Computed values

At the rev-vdW-DF2 level, the reaction Ru(C2H5)Cp(CO)2* + O* → Ru(CH3CH)Cp(CO)2* + OH* on Ru(0001) (remark: this method missed its lab check) shows an Ea relative to separately adsorbed reactants of 1.31 eV.